DFT results

- (110) surface of silicon with every outermost atom terminated by a single hydrogen atom, etch step (*Si)Si(OH)3 + HF(g) → *SiH + SiF(OH)3(g) (HF breaking the last Si-Si back bond; once the site has reacted with 2 H2O), supercell cross-section 1.25 nm²: r2SCAN+rVV10 (remark: so low a frequency is only rough) lower limit for the imaginary reaction-coordinate frequency of the activated complex 129 cm-1
- bare α-quartz SiO2(0001), closed by siloxane bridges, etch step (*O)SiF3 + Cl2(g) → *OCl + SiClF3(g) (Cl2 breaking the last Si-O back bond; once the site has reacted with 3 HF), 1.44 nm² cell: r2SCAN+rVV10 (remark: so low a frequency is only rough) lower limit for the imaginary reaction-coordinate frequency of the activated complex 79 cm-1